First-principles data

Formula  Symmetry  Theory  Highest mode slope [cm-1/GPa]  Highest mode Gruneisen parameter  Least Gruneisen parameter of modes from 50 cm-1  Bulk modulus [GPa]
Ba2 Cr2 Cs1 F11  I4/mmm, No. 139  r2SCAN+U  19.1  1.27  0.22  41